An O atom (bonded to 2 In and 1 Ga; to 2 In and 2 Ga without the defect; 3.17 Å from the defect) at an O vacancy (charge +2; the missing O was bonded to 1 In, 1 Ga and 1 Zn; nearest metals In at 2.1 Å, Zn at 2.2 Å, Ga at 2.4 Å, Zn at 2.9 Å and Zn at 3.0 Å) in amorphous-phase InGaZnO4 was studied in r²SCAN (remark: not checked against measurements; a learned potential made the glass; without the cell's charged background, about 0.2 eV higher per unit of positive charge; with the core hole its sign may differ), where its initial-state O 1s binding-energy shift (relative to its element's mean in the defect-free film) equals -0.06 eV and its initial-state O 1s binding-energy shift (relative to the same atom without the defect) equals 0.04 eV.

An O atom (bonded to 4 In; 3.70 Å from the defect) at an O vacancy holding two H (charge +2; as one H on metal and a hydroxyl; the missing O was bonded to 4 In; nearest metals In at 2.1 Å, In at 2.2 Å, In at 2.3 Å, In at 2.3 Å and In at 3.4 Å) in amorphous phase of In-Ga-Zn-O with 10:1:1 cation stoichiometry was studied in r²SCAN (remark: not checked against measurements; a learned potential made the glass; without the cell's charged background, about 0.2 eV higher per unit of positive charge; with the core hole its sign may differ), where its initial-state O 1s binding-energy shift (relative to its element's mean in the defect-free film) equals -0.09 eV and its initial-state O 1s binding-energy shift (relative to the same atom without the defect) equals -0.06 eV.

Within r²SCAN, an O atom (bonded to 2 In, 1 Ga and 1 Zn; 3.89 Å from the defect) at an O vacancy holding one H (charge +1; as H on metal; the missing O was bonded to 3 In and 1 Ga; nearest metals In at 1.9 Å, In at 2.2 Å, In at 2.6 Å, Ga at 2.7 Å and In at 3.8 Å) in amorphous phase of In-Ga-Zn-O with 3:2:1 cation stoichiometry (remark: not checked against measurements; a learned potential made the glass; without the cell's charged background, about 0.2 eV higher per unit of positive charge; with the core hole its sign may differ) is found to have an initial-state O 1s binding-energy shift (relative to its element's mean in the defect-free film) of -0.32 eV and an initial-state O 1s binding-energy shift (relative to the same atom without the defect) of -0.01 eV.

Within r²SCAN, an O atom (bonded to 1 Ga and 3 Zn; 3.00 Å from the defect) at interstitial H (charge -1; as H on metal; nearest metals Zn at 1.6 Å, Zn at 1.8 Å, Zn at 1.9 Å, Zn at 3.3 Å and Zn at 3.4 Å) in amorphous Ga-Zn oxide (Ga:Zn = 1:5) (remark: not checked against measurements; a learned potential made the glass; usually not the lowest form at this charge; without the cell's charged background, about 0.2 eV higher per unit of positive charge; with the core hole its sign may differ) is found to have an initial-state O 1s binding-energy shift (relative to its element's mean in the defect-free film) of 0.14 eV and an initial-state O 1s binding-energy shift (relative to the same atom without the defect) of -0.24 eV.

Within r²SCAN, an O atom (bonded to 3 In and 1 Ga; 2.41 Å from the defect) at interstitial H (charge -1; as H on metal; nearest metals In at 1.8 Å, In at 2.2 Å, Ga at 2.3 Å, In at 2.6 Å and Ga at 3.5 Å) in a-In-Ga-O (cation ratio In:Ga = 2:1) (remark: not checked against measurements; a learned potential made the glass; usually not the lowest form at this charge; without the cell's charged background, about 0.2 eV higher per unit of positive charge; with the core hole its sign may differ) is found to have an initial-state O 1s binding-energy shift (relative to its element's mean in the defect-free film) of 0.20 eV and an initial-state O 1s binding-energy shift (relative to the same atom without the defect) of -0.10 eV.

An O atom (bonded to 4 In; 2.54 Å from the defect) at an O vacancy (charge +2; the missing O was bonded to 3 In and 1 Zn; nearest metals In at 2.3 Å, In at 2.3 Å, Zn at 2.6 Å, In at 2.6 Å and In at 3.7 Å) in amorphous In-Ga-Zn oxide (In:Ga:Zn = 5:1:3) was studied in r²SCAN (remark: not checked against measurements; a learned potential made the glass; without the cell's charged background, about 0.2 eV higher per unit of positive charge; with the core hole its sign may differ), where its initial-state O 1s binding-energy shift (relative to its element's mean in the defect-free film) equals 0.36 eV and its initial-state O 1s binding-energy shift (relative to the same atom without the defect) equals 0.57 eV.

Within r²SCAN, an O atom (bonded to 1 In, 1 Ga and 1 Zn; to 1 Ga and 2 Zn without the defect; 2.57 Å from the defect) at an O vacancy (charge +2; the missing O was bonded to 2 In, 1 Ga and 1 Zn; nearest metals In at 2.2 Å, Ga at 2.3 Å, In at 2.3 Å, Zn at 2.9 Å and Zn at 3.4 Å) in amorphous phase of In-Ga-Zn-O with 2:1:3 cation stoichiometry (remark: not checked against measurements; a learned potential made the glass; includes a lasting rearrangement of the glass; without the cell's charged background, about 0.2 eV higher per unit of positive charge; with the core hole its sign may differ) is found to have an initial-state O 1s binding-energy shift (relative to its element's mean in the defect-free film) of 0.04 eV and an initial-state O 1s binding-energy shift (relative to the same atom without the defect) of -0.14 eV.

An O atom (of a hydroxyl; neighbours Zn at 1.94 Å (which has 4 O), Ga at 1.96 Å (5 O), Zn at 2.23 Å (5 O); H at 0.978 Å; 0.98 Å from the defect) at interstitial H (charge +1; as a hydroxyl; nearest metals Ga at 2.3 Å, Zn at 2.4 Å, Ga at 2.5 Å, Zn at 2.7 Å and Ga at 2.9 Å) in amorphous phase of In-Ga-Zn-O with 1:2:1 cation stoichiometry was studied in r²SCAN (remark: not checked against measurements; a learned potential made the glass; without the cell's charged background, about 0.2 eV higher per unit of positive charge; with the core hole its sign may differ), where its initial-state O 1s binding-energy shift (relative to its element's mean in the defect-free film) equals 1.25 eV and its initial-state O 1s binding-energy shift (relative to the same atom without the defect) equals 1.80 eV.